Computed values

DFT (LDA) gives CaMg5N2Bi2 (I4/mmm, #139) (remark: doubtful: the cell and its end members may not have kept one structure) an energy relative to the composition-weighted average of Ca3NBi and Mg3NBi in their Pm-3m forms of 1.525 meV per atom.